compound	symmetry	functional	remark	mixing enthalpy with respect to Cmcm Sr3TaN3 and Cmcm Ba3TaN3 [meV atom⁻¹]
Ba3Sr3Ta2N6	Pm	PET-MAD-S 1.6+D3(BJ) (machine-learned potential)	doubtful: the cell and its end members may not have kept one structure	24.58